{"formula": "TaAu4Al", "sg": "Cmmm", "xc": "r²SCAN", "ΔEf [eV/atom]": -0.14}
{"formula": "HfMg2O4", "sg": "R-3m", "xc": "G0W0@r2SCAN", "calculated G0W0 band gap [eV]": 6.48}
{"formula": "SnS", "sg": "P21/m", "xc": "r2SCAN+rVV10", "ρ [g/cm³]": 5.17, "cohesive energy [eV/atom]": 3.78, "measured": "SnS (Pnma): cohesive energy = 682 kJ/mol (heats of formation); SnS (herzenbergite, Pnma): density = 5.22 g/cm³"}
{"formula": "ScTe2", "sg": "P-3m1", "xc": "rev-vdW-DF2", "ΔEf [eV/atom]": -0.92}
{"formula": "CrCuO4", "sg": "Imma", "xc": "r2SCAN+U+rVV10", "shear modulus G [GPa]": 30, "tensile modulus [GPa]": 79}
{"formula": "Sc2MnSe2S2", "sg": "Cm", "xc": "r²SCAN", "bulk elastic modulus [GPa]": 61}
{"formula": "Ta2Tl2O7", "sg": "Imma", "xc": "r²SCAN", "ρ [g/cm³]": 9.76, "energy relative to the most stable decomposition products [meV/atom]": 25, "cohesive energy [eV/atom]": 5.92}
{"formula": "Y7TiIr16O48", "sg": "P31m", "xc": "r²SCAN", "bulk elastic modulus [GPa]": 177}
{"formula": "t-NbLaO4(001) surface", "case": "atoms: as cut, against: InP", "xc": "r²SCAN", "semilocal ionization energy [eV]": 7.71, "χ (semilocal DFT) [eV]": 3.03, "electron injection barrier from InP (non-hybrid DFT) [eV]": 1.30, "hole barrier ΔEv from InP with a semi-local functional [eV]": 2.34, "limiting barrier height for carriers from InP without a hybrid functional [eV]": 1.30}
{"formula": "FeAcO3", "sg": "R-3c", "xc": "r2SCAN+U", "ΔEf [eV/atom]": -2.85}
{"formula": "Ga5Ti2Ge", "sg": "P42/nnm", "case": "point defect H_{i}", "xc": "r²SCAN", "H binding energy (one added atom) [eV]": -0.93}
{"formula": "InNaTe2(110) surface", "sg": "I4/mcm", "case": "against: TiO2", "xc": "r²SCAN", "remark": "about 1.4 eV more on a face of like energy", "semilocal ionization energy [eV]": 4.29, "χ (semilocal DFT) [eV]": 3.28}
{"formula": "ArXe35", "sg": "P-6m2", "case": "(10-11) surface", "xc": "r2SCAN+rVV10", "γ_surf [J/m2]": 0.07}
{"formula": "NiGaGe", "sg": "R-3m", "xc": "r²SCAN", "ρ [g/cm³]": 7.49, "cohesive energy [eV/atom]": 4.05, "density of states at the Fermi energy [per eV per atom]": 0.321}
{"formula": "PKU-5 (Al4B6O15)", "xc": "r²SCAN", "optical dielectric constant calculated with r2SCAN": 2.58}
{"formula": "Zn3Li6N4", "sg": "P3m1", "xc": "r²SCAN", "bulk elastic modulus [GPa]": 97}
{"formula": "Nb3Ca2CsO10", "sg": "P21/c", "xc": "r²SCAN", "ρ [g/cm³]": 4.74, "energy relative to the most stable decomposition products [meV/atom]": -8, "cohesive energy [eV/atom]": 6.35}
{"formula": "Au2ReTa4", "sg": "I4/mmm", "xc": "r²SCAN", "shear modulus G [GPa]": 85.2, "tensile modulus [GPa]": 228}
{"formula": "MnLa2N3", "sg": "Immm", "xc": "r2SCAN+rVV10", "ΔEf [eV/atom]": -1.34}
{"formula": "PrC12Br2", "sg": "Cmme", "xc": "r2SCAN+rVV10", "remark": "4f moments left out", "net spin moment [μB per atom]": 0.00}
{"formula": "PtSnTe", "sg": "Pca21", "xc": "r²SCAN", "net spin moment [μB per atom]": 0.00}
{"formula": "LaB2C2", "sg": "P4/mbm", "xc": "PBEsol", "net spin moment [μB per atom]": 0.00}
{"formula": "Sn2TeI2", "sg": "R-3m", "case": "point defect H_{i}", "xc": "the study of a defect (r2SCAN+rVV10, against HSE06's band edges)", "defect formation energy for a midgap Fermi level, minimized over the allowed atomic chemical potentials [eV]": 1.48}
{"formula": "Ti2YLaS6", "sg": "P21/m", "xc": "r²SCAN", "ΔEf [eV/atom]": -1.99}
{"formula": "SnAg2Br4", "sg": "I4/mmm", "xc": "r2SCAN+rVV10", "bulk elastic modulus [GPa]": 36}
{"formula": "Hf7Eu2N11", "sg": "C2/m", "case": "point defect V_{N}[0]", "xc": "r²SCAN", "total magnetic moment difference (cell with one vacancy minus perfect cell) [μ_B]": 2.1}
{"formula": "VAl2LiN4", "sg": "I-42m", "xc": "HSE06", "calculated bandgap [eV]": 3.60}
{"formula": "Mg3SeS2", "sg": "Immm", "xc": "HSE06", "calculated bandgap [eV]": 3.24}
{"formula": "Pt2Ti3C2", "sg": "P63mc", "xc": "r²SCAN", "bulk elastic modulus [GPa]": 219}
{"formula": "NbAgKCsS4", "sg": "C2/c", "xc": "r2SCAN, without spin-orbit coupling, averaged at 300 K, over all directions", "average hole effective mass [m₀]": 2.14}
{"formula": "Pb4La2SnTe9", "sg": "C2/m", "xc": "r2SCAN+rVV10", "bulk elastic modulus [GPa]": 31}
{"formula": "BiBa3As3", "sg": "P213", "xc": "r2SCAN+rVV10", "calculated bandgap [eV]": 1.17}